[ωB97M-V/C-PCM//B3LYP-D4] Si-O bond breaking by OH⁻(aq) in SiO2 modeled as a SiF3-OSiH3 cluster, 1 M etchant, no further explicit water, associative path (remark: this method missed its lab check; no saddle was found, so a constrained structure stands in for it; with so few waters the separated reactants lie too high, so the etchant seems too reactive): Gibbs energy of the first transition state relative to the separated reactants (Si-O forms, 25 °C) = 17.0 kJ/mol
[rev-vdW-DF2] CH3C(CH2)CH3 adsorbed on Hf/N-terminated HfN(100): zero-point energy change on adsorption = -0.07 eV, net Bader charge on the adsorbate = -1.12 e, work function change on adsorption (one adsorbate per 1.03 nm²) = 0.60 eV, highest harmonic wavenumber of the adsorbate = 2934 cm-1
[r²SCAN+rVV10] monoclinic ZrO2, space group P21/c, doped with praseodymium (18.8% of cation sites) and containing 4.69% compensating oxygen vacancies, fully relaxed Zr26Pr6O61 supercell, one special quasi-random structure: mean Bader charge of Pr = 2.21 e, mean Bader charge of Zr = 2.66 e, mean Bader charge of O = -1.35 e
[r²SCAN on HSE06 geometries] HfZrO4 (hafnium zirconate) in Pc, C-La pair (C_O–La_Hf), polar orthorhombic phase, Hf and Zr in alternate (001) planes, charge 0, spin 1/2, on the O site with 2 Hf and 2 Zr at a mean 2.19 Å, about C1 symmetry, nucleus: Zr with 7 O at 2.00 to 2.58 Å and 1 C at 2.15 Å, 2.15 Å from the atom with the most spin (remark: this charge is never the stable one; the isotropic part is numerically unsure by about 3 MHz; the isotropic part lacks core polarization; in a test radical the isotropic part was over 25% off the all-electron value): isotropic ⁹¹Zr hyperfine coupling a = 10.1 MHz